First-principles data

compound & method & remark & harmonic free energy of adsorption at 10 Pa (200 °C) [eV] & harmonic free energy of adsorption at 10 Pa (300 °C) [eV] & harmonic free energy of adsorption at 10 Pa (400 °C) [eV] \\
\hline
Ru(0001) with adsorbed SiCl2 & rev-vdW-DF2 & this method missed its lab check on binding energies & -2.05 & -1.80 & -1.54 \\